Crystal; Space group; Case; Method; Remark; Result
gas-phase protolysis Cu(acac)2 + CH3OH → Cu(CH3O)(acac) + Hacac; -; Hacac: acetylacetone (enol), acac: acetylacetonate; ωB97X-D3(BJ); -; "molar reaction entropy ΔrS at T = 298 K and p = 1 bar 44.6 J/(mol K); ΔZPE of reaction -0.4 kJ/mol"
α-cristobalite SiO2(101) with 4.9 single silanols per nm²; -; "etch step (*O)SiF3 + HCl(g) → *OH + SiClF3(g) (HCl breaking the last Si-O back bond; once the site has reacted with 2 HF), 1.63 nm² cell"; r2SCAN+rVV10; not checked against measurements; "reactant adsorption energy before reaction (negative means binding) -0.49 eV; reaction energy from the separated reactants to the separated products 0.45 eV; lowest reaction energy found among the sites, separated reactants to separated products 0.36 eV; reaction energy to the adsorbed products, referenced to the separated reactants, excluding desorption 0.09 eV; energy change on desorption of the gaseous product 0.36 eV"
reaction Al(CH3)3* → Al(CH3)2* + CH3* on Al-terminated RuAl(100) precovered with 2.5 acac per nm²; -; 1.61 nm² cell, acac: acetylacetonate; harmonic transition-state theory on RPBE//rev-vdW-DF2; may be too fast, as any rise to the separated fragments isn't counted; decadic logarithm of the reactive sticking coefficient at 300 °C in the absence of blocking by the layer -22.8
the reaction H2* → 2 H* on Mo(110) precovered with 1.1 C6H6 per nm²; -; 1.75 nm² cell; harmonic transition-state theory on optB88-vdW//rev-vdW-DF2; the same calculation in rev-vdW-DF2 missed its lab check on clean surfaces' barriers; "log10(kf/s⁻¹) at 200 °C 13.0; log10(kf/s⁻¹) at 300 °C 13.1; log10(kf/s⁻¹) at 400 °C 13.1; log10 of the reverse rate constant in s⁻¹ at 300 °C, per site at unit coverages 4.7; decadic logarithm of the reactive sticking coefficient at 300 °C in the absence of blocking by the layer 0.0"
the gas-phase dissociative electron attachment e⁻ + InMe2(StBu) → InMe(StBu)⁻ + CH3; -; -; PBE0-D3(BJ)//ωB97X-D3(BJ); not checked against measurements; thermochemical threshold at 0 K 0.77 eV
loss of F⁻ from TaF2(NH2) on gas-phase electron attachment to leave neutral TaF(NH2); -; -; PBE0-D3(BJ)//ωB97X-D3(BJ); "not checked against measurements; a ground state's spin is unsure"; thermochemical threshold at 0 K 3.20 eV
bare buckled-dimer Si(100)-p(2×2) surface; -; "band of the N-C stretch of CH3 bonded to N (mixed with the rock of CH3 bonded to C; the lower in wavenumber of 2 such; 2 modes per cell) at the reacting site after the step Hf(NEtMe)4 → Hf(NEtMe)3* + NEtMe*, supercell cross-section 1.2 nm²"; PBEsol; "not checked against measurements; the product may have lower forms; rough, from few k-points"; IR intensity per cell summed over both in-plane directions 210 km/mol
Sr-substituted polar orthorhombic Hf0.5Zr0.5O2 with Sr on 3.12% of cation sites and 1.56% of the O sites vacant to compensate it; -; (001) film, -2% biaxial strain, one Zr16Hf15SrO63 SQS; r2SCAN+rVV10; -; "mean Z* of Sr 2.67 e; mean Z* of Hf 5.23 e; mean Z* of Zr 5.30 e; mean Z* of O -2.63 e"
amorphous InGaZnO4 with a low mass density of 4.75 g cm⁻³; -; O atom (bonded to 1 In and 2 Ga at 1.79 to 2.08 Å), non-defective cell, melt-quench realization 4; HSE06 on r2SCAN geometries; "such values missed their lab check; a learned potential made the glass"; ¹⁷O quadrupole coupling C_Q (eQV_zz/h) 5.78 MHz
gas-phase dissociative ionization e⁻ + WPhF5 → WF5⁺ + Ph + 2 e⁻; -; -; ωB97M-V//ωB97X-D3(BJ); not checked against measurements; thermochemical threshold at 0 K 11.56 eV
a-HfO2 functionalized with OH at 6.7 groups/nm²; -; "C atom (in C5HF6O2; bonded to O and 2 C; one of 2 alike) of reacted hexafluoroacetylacetone (enol) (split into C5HF6O2 (on Hf) and H (on O)), coverage = 0.84/nm2"; PBEsol ΔSCF on r2SCAN+rVV10 geometries; "not checked against measurements; one small patch, and a learned potential made the glass; other products may be lower; less sure, as electrons probably drifted into a level that the hole pulls down"; C 1s core-level shift vs. gas-phase hexafluoroacetylacetone (reference C bonded to O and 2 C, 1.23, 1.43 and 1.54 Å from its non-H neighbours) -2.49 eV
Ru; P63/mmc, #194; kink in the close-packed steps (A and B in turn) on the (0001) surface, vicinal model: unreconstructed (-1 3 -2 18), interkink distance = 6.7 Å, terrace width = 8.4 Å, A and B steps averaged, Ru site average for coordination 11 within 3.15 Å; PBEsol; -; "displacement u⊥ from the bulk lattice site (normal to the vicinal plane, positive outwards) 0.03 angstrom; mean signed deviation of bond lengths from their bulk values -0.4 %; occupied d-band center relative to the Fermi level -3.19 eV"
interstitial H in amorphous In-Ga-Zn-O with an In:Ga:Zn atomic ratio of 5:1:6; -; realization no. 5 of the 162-atom cell; HSE06 (relaxed in HSE06); "a learned potential made the glass; the activation energy is too high, to judge by measurements"; activation energy for long-range migration out of the deepest trap site, charge +1 1.09 eV
gas-phase oxygen transfer CoCp(CO) + N2O → CoOCp(CO) + N2; -; -; ωB97X-D3(BJ); a species has a lower, rearranged form; "distance between the newly bonded Co and O atoms in the first product 1.66 angstrom; Mayer bond order of the new Co-O bond in the first product 1.45; partial atomic charge (Hirshfeld) on Co in product 1 0.14 e"
interstitial H in amorphous In-Ga-Zn-O with an In:Ga:Zn atomic ratio of 2:2:1; -; site mean; HSE06; "a learned potential made the glass; not checked against measurements; some of its traps are shallow in r2SCAN, and may ionise in a larger cell"; E(OH beside 2 trapped e⁻) − E(hydride) at charge -1 -0.56 eV
ordered Hf0.5Zr0.5O2; Pc, #7; v(O), ordered alloy, ground-state structure in each charge state; DD-r2SCAN; "its two charges lie on unlike sites or axes; not checked against measurements"; "trap level Et − Ev (1+/0) 4.29 eV; dε(+1/0)/dP, referenced to the VBM -5 meV/GPa; rate of change with pressure of EC − ET for the (+1/0) level 19 meV/GPa"
c-In2O3; -; diffusion of indium-site zirconium via indium vacancies, path: the lowest for long-range travel, charge -2; PBEsol; "a rival form or path lies close; not checked against measurements"; "migration volume (positive if pressure raises the barrier) -3.9 Å³; strain derivative of the migration barrier for biaxial strain in the (001) plane (tensile positive), minimum over orientations -94 meV/%; strain derivative of the migration barrier for biaxial strain in the (001) plane (tensile positive), maximum over orientations 149 meV/%; lower limit over orientations of the slope of hopping barrier versus tensile strain, uniaxial loading along [110] -62 meV/%; highest change in migration barrier per unit tensile strain over all orientations, uniaxial stress along [110] 111 meV/%"
CH2C(C)CH* decomposition to CH2CC* and CH* over the N-terminated (10-11) facet of epsilon-TaN; -; -; harmonic transition-state theory on rev-vdW-DF2; this method missed its lab check on barriers; "log10(kf/s⁻¹) at 200 °C -1.8; log10(kf/s⁻¹) at 300 °C 0.9; log10(kf/s⁻¹) at 400 °C 2.8; log10 of the reverse rate constant in s⁻¹ at 300 °C, per site at unit coverages -12.4"
amorphous Ga-Zn oxide (Ga:Zn = 2:1); -; "13 O atoms (those within 4 Å of the defect) at interstitial H (charge -1; as H on metal; nearest metals Ga at 1.7 Å, Ga at 1.8 Å, Ga at 3.2 Å, Ga at 3.3 Å and Ga at 3.6 Å)"; r2SCAN; "not checked against measurements; a learned potential made the glass; usually not the lowest form at this charge; includes a lasting rearrangement of the glass; without the cell's charged background, about 0.2 eV higher per unit of positive charge"; mean O 1s binding energy shift in the initial-state approximation, relative to the same atoms without the defect -0.20 eV
amorphous TiO2 with 4.1 OH per 100 Å² of surface; -; aniline adsorbed, A = 1.46 nm², P = 10 Pa; transition-state theory on HSE06-D3(BJ)//r2SCAN+rVV10; "not checked against measurements; one patch of a glass that a learned potential made"; log10 of the equilibrium site occupancy (fraction of sites) by the intact molecule at 250 °C, neglecting reactions -0.9
non-crystalline Si4O5N2; -; one H2O molecule, at rest in the lowest-energy site of one cell, centered 2.26 Å from the nearest atom of the pristine glass, shortest contact H–O 2.05 Å; r2SCAN+rVV10; "a learned potential made the glass; for the intact gas, which may also react with the glass"; "q_Bader(molecule) 0.01 e; longest intramolecular bond length 0.978 angstrom; maximum displacement magnitude among the glass matrix atoms 0.27 angstrom; glass-network distortion energy ΔE_dist 0.72 eV"
lone magnesium atom on a free-standing one-layer 1H-MoSe2 membrane with a small pore of two neighbouring missing Se columns; -; -; r2SCAN+rVV10; "not checked against measurements; assumes that the spin changes freely; leaving the opening costs more"; "permeation barrier across the sheet, referenced to the landing site 0.54 eV; cross-layer diffusion barrier from the global-minimum site 0.65 eV"
amorphous mixed oxide of indium, gallium and zinc in the atomic proportions 2:1:2; -; "In atom (neighbours O at 1.97, 2.04, 2.13 and 2.17 Å; nearest metal In at 3.16 Å; 2.5 Å from the defect) at an O vacancy (charge +1; the missing O was bonded to 1 In and 3 Zn; nearest metals Zn at 1.6 Å, Zn at 1.9 Å, In at 2.5 Å, Zn at 3.2 Å and Zn at 3.5 Å)"; LAK on r2SCAN geometries; "a learned potential made the glass; this form is never the stable one in HSE06"; "site-projected s spin magnetisation (PAW sphere) 0.004 electrons; np↑ − np↓ within the atomic PAW sphere 0.006 electrons; on-site d spin population (PAW sphere) 0.006 electrons"
gas-phase reaction TiCl3(NHEt) → TiCl3 + NHEt; -; -; ωB97M-V//PBE0-D3(BJ); "not checked against measurements; unsure, as CCSD(T) disagrees"; "bond dissociation energy at 298 K (as an enthalpy) 298.0 kJ/mol; ΔG_rxn at 298 K and 1 bar 247 kJ/mol; ΔG_rxn at 500 K and 1 bar 211 kJ/mol; ΔG_rxn at 700 K and 1 bar 175 kJ/mol"